First-principles data

At the DFT (PBEsol) level, Li2SnGeSeS3 in Cm (remark: doubtful: the cell and its end members may not have kept one structure) shows an alloy formation enthalpy from the Cm parent compounds Li2SnGeS4 and Li2SnGeSe4 of 5.531 meV/atom.